Compound, Symmetry, Case, Method, Result
Mg7YZn5, C2, -, SOGGA, DOS within ~0.4 eV of EF 0.327 states/eV per atom
Ca3Pd2As4, C2/m, "(110) slab, thickness t = 8.1 Å", HSE12s+SOC, theoretical bandgap energy 0.0 eV